First-principles data

When amorphous Co85B15 is calculated with r2SCAN meta-GGA (remark: a learned potential made the glass), the mass per unit volume is 8.528 g/cm^3, the ⟨CN⟩ is 12.3, the average bond distance is 2.431 Å and the E_form is 0.0629 eV atom⁻¹. We ran r²SCAN with HSE06's shift on amorphous Si56Ba31Zr13 oxide (remark: a learned potential made the glass) and found that its theoretical Tauc gap is 5.77 eV and its index of refraction (n) for 633 nm light is 1.681. When amorphous Zr89Ba11 oxide is calculated with r²SCAN+rVV10 (remark: a learned potential made the glass), the mass per unit volume is 5.390 g/cm^3, the E is 110 GPa, the mean cationic coordination number ⟨CN⟩ is 6.68, the average bond distance is 2.224 Å and the E_form is -3.63 eV atom⁻¹. When glassy Ga23.9Sn9.1W3.3O63.8 is calculated with r²SCAN+rVV10 (remark: a learned potential made the glass), the mass per unit volume is 5.827 g/cm^3, the E is 108 GPa, the mean cationic coordination number ⟨CN⟩ is 5.02, the average bond distance is 1.943 Å and the E_form is -1.95 eV atom⁻¹. When glassy La24.8Hf16.5O35.8N22.9 is calculated with r²SCAN+rVV10 (remark: a learned potential made the glass), the mass per unit volume is 7.358 g/cm^3, the E is 86.9 GPa, the mean cationic coordination number ⟨CN⟩ is 5.77, the average bond distance is 2.350 Å and the E_form is -2.85 eV atom⁻¹. When glassy Si25.4B11.3Al3.6O32.2N27.4 is calculated with r²SCAN with HSE06's shift (remark: a learned potential made the glass), the theoretical Tauc gap is 5.23 eV and the index of refraction (n) for 633 nm light is 1.720. When glassy Sn20.8In8.6Ga6.5O64.2 is calculated with r²SCAN with HSE06's shift (remark: a learned potential made the glass), the index of refraction (n) for 633 nm light is 2.057. When glassy gallium-silicon-antimony-tellurium (15 at.% Ga, 13 at.% Si, 41 at.% Sb and 31 at.% Te) is calculated with r²SCAN+rVV10 (remark: a learned potential made the glass), the mass per unit volume is 5.450 g/cm^3, the E is 32.0 GPa, the ⟨CN⟩ is 3.17 and the E_form is -0.00113 eV atom⁻¹. When glassy silicon-antimony-tellurium (16 at.% Si, 22 at.% Sb and 62 at.% Te) is calculated with r²SCAN with HSE06's shift (remark: a learned potential made the glass), the index of refraction (n) for 1550 nm light is 3.841. We ran r²SCAN with HSE06's shift on amorphous Ge50Se24Te17S9 (remark: a learned potential made the glass) and found that its index of refraction (n) for 1550 nm light is 3.915. When glassy In17.4Sn13.9Zn7.4O61.3 is calculated with r²SCAN+rVV10 (remark: a learned potential made the glass), the mass per unit volume is 6.569 g/cm^3, the E is 111 GPa, the mean cationic coordination number ⟨CN⟩ is 5.52, the average bond distance is 2.104 Å and the E_form is -1.74 eV atom⁻¹. When glassy Si23.3La8.5Al3.5O64.7 is calculated with r2SCAN meta-GGA (remark: a learned potential made the glass), the static relative permittivity is 7.93. We ran r2SCAN meta-GGA on melt-quenched amorphous tantalum-molybdenum-tungsten-silicon (49 at.% Ta, 19 at.% Mo, 6 at.% W and 26 at.% Si) (remark: a learned potential made the glass) and found that its mass per unit volume is 12.65 g/cm^3, its ⟨CN⟩ is 12.3, its average bond distance is 2.872 Å and its E_form is -0.147 eV atom⁻¹. We ran r²SCAN with HSE06's shift on glassy Nb18.7Ti6Si2.1Te3.3O69.8 (remark: a learned potential made the glass) and found that its theoretical Tauc gap is 3.98 eV and its index of refraction (n) for 633 nm light is 2.162. When glassy Al14.9Si13.3B12.1O45.4N14.3 is calculated with r²SCAN with HSE06's shift (remark: a learned potential made the glass), the theoretical Tauc gap is 5.42 eV and the index of refraction (n) for 633 nm light is 1.657. When glassy germanium-arsenic-tellurium (40 at.% Ge, 22 at.% As and 38 at.% Te) is calculated with r²SCAN with HSE06's shift (remark: a learned potential made the glass; this method failed a lab check: Tauc gap, between like materials), the theoretical Tauc gap is 0.501 eV.